First-principles data

At the ωB97X-D3(BJ) level, the InCl3 + Si2H6 → InHCl2 + SiH3SiH2Cl ligand-exchange transition state in the gas phase (on the singlet surface) shows a In-Cl distance (breaking bond) of 2.45 Å, a In-Cl Mayer bond order (breaking bond) of 0.55, a Si-H distance (breaking bond) of 1.76 Å, a Si-H Mayer bond order (breaking bond) of 0.44, a In-H distance (forming bond) of 1.82 Å and a In-H Mayer bond order (forming bond) of 0.48.
According to ωB97X-D3(BJ), the ligand-exchange pathway from InCl3 + Al(CH3)3 to In(CH3)Cl2 + Al(CH3)2Cl in the gas phase has a In-Cl distance (reacting bond in the first reactant) of 2.28 Å, a In-Cl Mayer bond order (reacting bond in the first reactant) of 1.06, a Hirshfeld charge on the In in the first reactant of 0.67 e, a Al-C distance (reacting bond in the second reactant) of 1.96 Å, a Al-C Mayer bond order (reacting bond in the second reactant) of 1.05 and a Hirshfeld charge on the Al in the second reactant of 0.59 e.
At the ωB97X-D3(BJ) level, gaseous InCl3⁻ (doublet, anion of: indium trichloride) shows a In-Cl distance (center to ligand) of 2.428 Å and a Cl-In-Cl angle of 107 degrees.
At the ωB97X-D3(BJ) level, the exit-channel complex of the gas-phase InCl3 + SiH3 → InCl2 + SiH3Cl abstraction (multiplicity: doublet) shows a In-Cl distance (bond that the reaction breaks) of 2.83 Å, a In-Cl Mayer bond order (bond that the reaction breaks) of 0.24, a Si-Cl distance (bond that the reaction forms) of 2.10 Å and a Si-Cl Mayer bond order (bond that the reaction forms) of 0.95.
According to ωB97X-D3(BJ), gaseous InCl(NH3)⁺ (doublet, cation of: amminechloroindium) has a In-Cl distance of 2.287 Å, a In-N distance of 2.302 Å and a Cl-In-N angle of 102 degrees.
According to ωB97X-D3(BJ), gaseous InCl(AsH3)⁻ (doublet, anion of: (arsine)chloroindium) has a In-Cl distance of 2.627 Å, a In-As distance of 3.274 Å and a As-In-Cl angle of 65 degrees.
According to ωB97X-D3(BJ), gaseous InCl(NEt2) (name: chloro(diethylamido)indium) has a In-Cl distance of 2.462 Å, a In-N distance of 2.729 Å and a Cl-In-N angle of 76 degrees.
At the ωB97X-D3(BJ) level, gaseous InCl3(NH3)⁻ (doublet, anion of: amminetrichloroindium) shows a In-Cl distance (center to ligand) of 2.535 Å, a In-N distance of 2.361 Å, a smallest Cl-In-Cl angle of 117 degrees, a largest Cl-In-Cl angle of 118 degrees, a smallest Cl-In-N angle of 80 degrees and a largest Cl-In-N angle of 81 degrees.
According to PBE0-D3(BJ), gaseous InCl2(OPh) has a In-Cl distance (centre to ligand) of 2.292 Å, a In-O distance (centre to ligand) of 1.974 Å, an intrinsic atomic orbital charge on the central In of 1.16 e and a Bader charge on the central In of 1.71 e.
According to ωB97X-D3(BJ), the gas-phase ligand substitution of InCl3 with SiH3N(CH3)2, giving In(N(CH3)2)Cl2 and releasing SiH3Cl has a In-Cl distance (reacting bond in the first reactant) of 2.28 Å, a In-Cl Mayer bond order (reacting bond in the first reactant) of 1.06, a Hirshfeld charge on the In in the first reactant of 0.67 e, a Si-N distance (reacting bond in the second reactant) of 1.72 Å, a Si-N Mayer bond order (reacting bond in the second reactant) of 1.11 and a Hirshfeld charge on the Si in the second reactant of 0.34 e.
According to PBE0-D3(BJ), gaseous InCl(OH)2 has a In-Cl distance (centre to ligand) of 2.323 Å, a In-O distance (centre to ligand) of 1.962 Å, an intrinsic atomic orbital charge on the central In of 1.30 e and a Bader charge on the central In of 1.77 e.
According to ωB97X-D3(BJ), an intermediate formed when InCl3 undergoes gas-phase ligand exchange with BH3 to yield InHCl2 and BH2Cl (singlet state, old and new bonds both present) has a In-Cl distance (bond that the reaction breaks) of 2.43 Å, a In-Cl Mayer bond order (bond that the reaction breaks) of 0.54, a B-H distance (bond that the reaction breaks) of 1.30 Å, a B-H Mayer bond order (bond that the reaction breaks) of 0.62, a In-H distance (bond that the reaction forms) of 1.92 Å and a In-H Mayer bond order (bond that the reaction forms) of 0.33.